{"formula": "MnHfSb₂", "sg": "P3̄m1", "xc": "DFT (PBEsol)", "formation energy [eV per atom]": -0.25}